Simulation summary

We ran HSE on S on O's site next to Zr on Hf's site in monoclinic HfO2 (P21/c) (charge +1, spin 1/2, on the O site with 3 Hf at a mean 2.08 Å, about C1 symmetry, nucleus: O with 3 Hf at 2.16 to 2.27 Å and 1 Zr at 2.23 Å, 2.82 Å from the atom with the most spin) (remark: this charge is never the stable one) and found that its PAW-sphere p spin population of the atom is 0.038 electrons. We ran HSE on a Mg-for-Al substitution (MgAl) in θ-aluminum oxide (charge +1, spin 1, on the Al site with 6 O at a mean 1.93 Å, about Cs symmetry, nucleus: O with 3 Al at 1.77 to 1.90 Å, 3.06 Å from the atom with the most spin) and found that its PAW-sphere p spin population of the atom is 0.030 electrons. When Ge on Al's site next to interstitial N in wurtzite AlN (P63mc) (charge +1, spin 1/2, about Cs symmetry, nucleus: N with 1 N at 1.34 Å and 3 Al at 1.85 to 2.22 Å, part of the defect, 1.34 Å from the atom with the most spin) is calculated with HSE, the PAW-sphere p spin population of the atom is 0.190 electrons.